Calculated properties

Ti5WRu6 (Immm), (001) surface, film 19.4 angstroms in thickness by DFT-HSE06 → work function 4.68 eV